Calculated properties

Formula  Symmetry  System  Functional  Result
ZrHf3Ba4S12  P-1  -  PET-OMAD-S (machine-learned potential)  V/N 24.0 Å^3/atom
Li9BiSb2  Immm  -  PBE  hole effective mass m_h* harmonically averaged over directions 0.241 mₑ; Li3Sb–Li3Bi mixing energy (Fm-3m endmembers as reference) 1.112 meV/atom
(11-20)-oriented GaIn2ScN4 surface  R-3m  4.8 Å thick  PBEsol  mean nearest-neighbour distance 2.134 Å; slab thickness between the outermost nuclei 3.313 Å; min. internuclear distance 2.037 Å
Ni3In2Bi2  C2/m  (110) surface, 11.9 Å film  PBEsol  theoretical energy band gap 0.00 eV